{"formula": "O dangling bond (backed by three Hf) near the interface of amorphous HfO2 on monolayer WS2", "case": "d_int = 1.5 Å (in a-HfO2, from interface #2)", "xc": "HSE06+D3(BJ)", "remark": "one site in one model; the defect moves or rebonds away from this site; this method missed its lab check; includes rebonding", "mass-weighted displacement ΔQ between the charge states (+1/-1) [amu^½ Å]": 8.4}